DFT results

| compound | case | method | remark | result |
|---|---|---|---|---|
| Si<sub>2</sub>Cl<sub>6</sub>/hydroxylated m-ZrO<sub>2</sub>(-111), bridging OH density 4.5 nm⁻² | coverage 0.75 per nm², intact | HSE06-D3//r2SCAN+rVV10 | not checked against measurements; partly dissociated, with a bond stretched by over 18%; a bond of the surface opens | adsorption energy (negative if bound) -3.01 eV |
| C<sub>2</sub>H<sub>6</sub> on Si(100)(2×1) with a single OH and a single H on each dimer, the OH groups aligned on one side of the row | coverage 0.85 per nm², intact | ωB97M-V//r2SCAN+rVV10 | not checked against measurements | adsorption energy (negative if bound) -0.22 eV |
| CH3F adsorbed on bare cubic TaN(100), distorted | coverage 0.65 per nm², intact | rev-vdW-DF2 | the same calculation in r2SCAN+rVV10 missed its lab check; the thin slab distorts; the surface is metastable, as it has a lower form; at best metastable, as a reacted form is lower in r2SCAN+rVV10 | adsorption energy (negative if bound) -0.50 eV |
| SiH2Cl2 adsorbed on TiN(111), with a full layer of O in the places of the next N, and H on one O in three | coverage 1.08 per nm², intact | vdW-DF2 | not checked against measurements; an idealized termination | adsorption energy (negative if bound) -0.45 eV |
| MoOCl<sub>4</sub> adsorbed on an amorphous Si<sub>2</sub>N<sub>2</sub>O surface terminated with 1.7 NH<sub>2</sub>, 3.4 OH and 3.4 NH groups per nm² | coverage 0.85 per nm², intact | rev-vdW-DF2//r2SCAN+rVV10 | not checked against measurements; the gap nearly closes, so it's sensitive to the cell and method; one small patch, and a learned potential made the glass; the surface is metastable, as it has a lower form | adsorption energy (negative if bound) -0.97 eV |
| NO/amorphous SiO<sub>2</sub> adsorption system, dried surface with strained, exposed silicon and 1.4 free OH per nm² | coverage 0.69 per nm², intact | RPBE-D3//r2SCAN+rVV10 | the same calculation in r2SCAN+rVV10 missed its lab check; one small patch, and a learned potential made the glass; the surface is metastable, as it has a lower form | adsorption energy (negative if bound) -0.20 eV |
| atomic I adsorbed on Si-terminated C54-TiSi2(111) precovered with 17.6 Ti per nm² | 1.36 nm² cell | RPBE//rev-vdW-DF2 | the same calculation in rev-vdW-DF2 missed its lab check on clean surfaces; the program warned about an electronic state | adsorption energy (negative if bound) -3.56 eV; change in adsorption energy from the clean surface (positive if weaker) -1.59 eV |
| CH<sub>3</sub> adspecies on the Si-terminated (011) surface of IrSi (cell axes b < a < c) | - | RPBE//rev-vdW-DF2 | the same calculation in rev-vdW-DF2 missed its lab check | adsorption energy (negative if bound) -2.30 eV; formation energy (against CH4(g) and H2(g)) 0.07 eV |
| GeH<sub>4</sub> on β-Si<sub>3</sub>N<sub>4</sub>(0001) with surface coverages of 6.0 OH/nm² and 6.0 NH/nm² | coverage 0.67 per nm², intact | HSE06-D3//r2SCAN+rVV10 | not checked against measurements; the surface is metastable, as it has a lower form | adsorption energy (negative if bound) -0.33 eV |
| adsorbed HCOOH on Mo(110) (cyclopentadienyl precoverage 2.3 nm⁻²) | 1.75 nm² cell | RPBE//rev-vdW-DF2 | the same calculation in rev-vdW-DF2 missed its lab check on clean surfaces | adsorption energy (negative if bound) -0.33 eV |
| AlMe3 adsorbed on fluorinated α-Al2O3(0001), with 15.3 bridging F per nm² | coverage 0.73 per nm², intact | r2SCAN+rVV10 | not checked against measurements; counts from the monomer, though the vapour can be largely dimers | adsorption energy (negative if bound) -0.40 eV |
| N<sub>2</sub>H<sub>4</sub>/Ru(10-15) | - | RPBE//rev-vdW-DF2 | the same calculation in rev-vdW-DF2 missed its lab check | adsorption energy (negative if bound) -1.19 eV; formation energy (against NH3(g) and H2(g)) 0.82 eV |
| acetylacetone (enol) adsorbed on a free monolayer of MoS2 | coverage 0.72 per nm², intact | ωB97M-V//r2SCAN+rVV10 | not checked against measurements | adsorption energy (negative if bound) -0.66 eV |
| TiCl<sub>4</sub> adsorbed on diamond(100)-(2×1) with one H on each dimer atom | coverage 0.99 per nm², intact | RPBE-D3//r2SCAN+rVV10 | not checked against measurements; the gap nearly closes, so it's sensitive to the cell and method | adsorption energy (negative if bound) -0.38 eV |
| SiCl2 adsorbed on Ir(111) | - | rev-vdW-DF2 | this method missed its lab check | adsorption energy (negative if bound) -3.54 eV; formation energy (against HCl(g), SiH4(g) and H2(g)) -3.74 eV |
| CH<sub>3</sub>CHCH<sub>2</sub>/RhAl(110) with mixed Al/Rh termination | - | RPBE//rev-vdW-DF2 | the same calculation in rev-vdW-DF2 missed its lab check | adsorption energy (negative if bound) -0.20 eV; formation energy (against CH4(g) and H2(g)) 2.83 eV |
| Co(acac)3 adsorbed on Si-terminated CoSi2(111) | acac: acetylacetonate | rev-vdW-DF2 | this method missed its lab check | adsorption energy (negative if bound) -0.93 eV; formation energy (against Co(s), CH4(g), H2O(g) and H2(g)) 15.03 eV |
| SiCl4 adsorbed on bare tetragonal SrTiO3(001), SrO-ended | coverage 0.83 per nm², intact | r2SCAN+rVV10 | not checked against measurements; the real surface's reconstruction is left out; a bond of the surface opens | adsorption energy (negative if bound) -3.31 eV |
| CH<sub>2</sub>CO/Ni(111) | - | RPBE//rev-vdW-DF2 | the same calculation in rev-vdW-DF2 missed its lab check | adsorption energy (negative if bound) -0.40 eV; formation energy (against CH4(g), H2O(g) and H2(g)) 3.55 eV |
| adsorbed Si<sub>2</sub>H<sub>6</sub> on a hydroxylated monoclinic HfO<sub>2</sub>(-111) slab with 2.3 terminal OH, 2.3 bridging OH and 2.3 H<sub>2</sub>O per square nanometre | coverage 0.76 per nm², intact | rev-vdW-DF2//r2SCAN+rVV10 | not checked against measurements | adsorption energy (negative if bound) -0.42 eV |
| MoO<sub>2</sub>Cl<sub>2</sub> adsorption complex on Si<sub>0.5</sub>Ge<sub>0.5</sub>(100)-(2x1) at an chlorine coverage of one atom per dimer atom | coverage 0.82 per nm², intact | rev-vdW-DF2//r2SCAN+rVV10 | not checked against measurements; one random arrangement of the alloy; at best metastable, as a reacted form is lower in r2SCAN+rVV10 | adsorption energy (negative if bound) -0.29 eV |
| SiH<sub>2</sub>Cl<sub>2</sub> adsorbed on chlorinated rutile TiO<sub>2</sub>(110) with 2.6 terminal and 2.6 bridging Cl per nm² | coverage 0.87 per nm², intact | r2SCAN+rVV10 | not checked against measurements; depends on the slab's thickness; at best metastable, as a reacted form is lower in r2SCAN+rVV10 | adsorption energy (negative if bound) -0.72 eV |
| H<sub>2</sub>S adsorbed on unpassivated 4H-SiC(11-20) | coverage 0.93 per nm², intact | RPA+rSE@PBEsol//r2SCAN+rVV10 | this method missed its lab check; at best metastable, as a reacted form is lower in r2SCAN+rVV10 | adsorption energy (negative if bound) -1.08 eV |
| ZrCl4 adsorbed on bare In0.5Ga0.5As(110) | coverage 0.69 per nm², intact | rev-vdW-DF2//r2SCAN+rVV10 | the same calculation in r2SCAN+rVV10 missed its lab check; the alloy is an ordered stand-in | adsorption energy (negative if bound) -1.01 eV |